* zinc-blende BAs, point defect Ti$_\text{B}$, charge-neutral, 1 unpaired spin, Ti relaxed off-center to an interstitial-like position next to a vacancy: GGA-PBEsol (remark: its small supercell probably lowers the symmetry; rough, as its electronic state depends on the k-points; sensitive to a small gap between the defect's levels) stretching force constant between Ti and B (the nearest B among the neighbors of Ti and of its starting site) 7.3 eV/Å², stretching force constant between Ti and B (the 2nd nearest B among the neighbors of Ti and of its starting site) 6.0 eV/Å², stretching force constant between Ti and B (the 3rd nearest B among the neighbors of Ti and of its starting site) 6.9 eV/Å², stretching force constant between Ti and As (the nearest As among the neighbors of Ti and of its starting site) 10.0 eV/Å², stretching force constant between Ti and As (the 2nd nearest As among the neighbors of Ti and of its starting site) 8.3 eV/Å², stretching force constant between Ti and As (the 3rd nearest As among the neighbors of Ti and of its starting site) 7.8 eV/Å²